First-principles data

1. AuInZrTe3 (Cmcm): r²SCAN+rVV10 volume per atom 27.6 Å³ per atom
2. Y10Mg3Ru (P6_3/mmc): DFT-r2SCAN volume per atom 29.4 Å³ per atom